Calculated properties

r2SCAN+rVV10 gives SiHCl3 adsorbed on bare Si(100), with buckled dimers (p(2×2)) (coverage 0.85 per nm², reacted: split into SiHCl2 (on Si) and Cl (on Si), 1 Si-Cl bond opened) (remark: this method missed its lab check; other products may be lower) a reactive adsorption energy relative to the gas-phase molecule (negative = exothermic) of -2.45 eV.